gaseous AgCl(N2), name: chloro(dinitrogen)silver / PBE0-D3(BJ)//ωB97X-D3(BJ) (remark: not checked against measurements) / vertical IP 9.76 eV / adiabatic ionization potential 9.72 eV / adiabatic electron affinity EA_ad (anion fragments into a weakly bound complex) 1.07 eV / vertical electron detachment energy of the weakly bound anionic fragment complex 1.71 eV
gaseous V(OMe)2, name: dimethoxovanadium / CCSD(T)//ωB97X-D3(BJ) (remark: not checked against measurements) / vertical IP 7.30 eV / adiabatic ionization potential 7.13 eV
gaseous GaMe(NH2), name: amido(methyl)gallium / r2SCAN-D4//ωB97X-D3(BJ) (remark: not checked against measurements) / vertical IP 7.59 eV / adiabatic ionization potential 6.37 eV / vertical electron affinity 0.65 eV / EA_ad 1.07 eV / anion vertical detachment energy 1.35 eV
gaseous PbF2, name: lead difluoride / B2GP-PLYP-D3(BJ)//ωB97X-D3(BJ) (remark: not checked against measurements) / vertical IP 11.80 eV / adiabatic ionization potential 11.56 eV / vertical electron affinity 1.07 eV / EA_ad 1.25 eV / anion vertical detachment energy 1.39 eV
gaseous BMe2(OEt), name: ethoxydimethylborane / ωB97M-V//ωB97X-D3(BJ) (remark: not checked against measurements) / vertical IP 10.29 eV / adiabatic ionization potential 9.46 eV
gaseous InMe(OEt), name: ethoxo(methyl)indium / B2GP-PLYP-D3(BJ)//ωB97X-D3(BJ) (remark: not checked against measurements) / vertical IP 7.35 eV / adiabatic ionization potential 6.38 eV / vertical electron affinity 1.32 eV / EA_ad 1.74 eV / anion vertical detachment energy 2.05 eV
gaseous SnCl3, name: tin trichloride / r2SCAN-D4//ωB97X-D3(BJ) (remark: not checked against measurements) / vertical IP 9.59 eV / adiabatic ionization potential 8.78 eV / vertical electron affinity 3.18 eV / EA_ad 3.97 eV / anion vertical detachment energy 4.35 eV
gaseous InH3(CO), name: carbonyltrihydridoindium / CCSD(T)//ωB97X-D3(BJ) (remark: not checked against measurements) / vertical IP 10.27 eV / adiabatic ionization energy (cation is a weakly bound complex of fragments) 9.31 eV / EA_ad 0.50 eV / anion vertical detachment energy 1.32 eV
gaseous Hf(NEtMe), name: (ethylmethylamido)hafnium / CCSD(T)//ωB97X-D3(BJ) (remark: not checked against measurements; spin-contaminated) / vertical IP 5.96 eV / adiabatic ionization potential 5.89 eV
gaseous InCl3(py), name: trichloro(pyridine)indium / PBE0-D3(BJ)//ωB97X-D3(BJ) (remark: not checked against measurements) / vertical IP 10.15 eV / adiabatic ionization potential 9.50 eV / vertical electron affinity 0.88 eV / EA_ad 1.41 eV / anion vertical detachment energy 1.77 eV
gaseous ZnCl(O2CH), name: chloro(formato)zinc / PBE0-D3(BJ)//ωB97X-D3(BJ) (remark: not checked against measurements) / vertical IP 10.92 eV / AIE (cation rearranges) 10.65 eV / EA_ad 1.01 eV / anion vertical detachment energy 2.27 eV
gaseous Hf(iPr)(OMe)3, name: isopropyltrimethoxohafnium / PBE0-D3(BJ)//ωB97X-D3(BJ) (remark: not checked against measurements) / vertical IP 7.96 eV / adiabatic ionization potential 7.15 eV
gaseous Pt(CO)2(CNMe), name: dicarbonyl(methyl isocyanide)platinum / r2SCAN-D4//ωB97X-D3(BJ) (remark: not checked against measurements) / vertical IP 8.29 eV / adiabatic ionization potential 7.59 eV / vertical electron affinity 0.62 eV / EA_ad 1.13 eV / anion vertical detachment energy 1.54 eV
gaseous In(acac)3, name: tris(acetylacetonato)indium / r2SCAN-D4//ωB97X-D3(BJ) (remark: not checked against measurements) / vertical IP 7.48 eV / adiabatic ionization potential 7.47 eV / EA_ad 0.37 eV / anion vertical detachment energy 0.81 eV
gaseous SiOBr, name: bromooxosilicon / CCSD(T)//ωB97X-D3(BJ) (remark: not checked against measurements) / vertical IP 9.80 eV / vertical electron affinity 2.71 eV / EA_ad 3.29 eV / anion vertical detachment energy 3.75 eV
gaseous AsHMe2, name: dimethylarsine / ωB97M-V//ωB97X-D3(BJ) / vertical IP 9.03 eV / adiabatic ionization potential 8.39 eV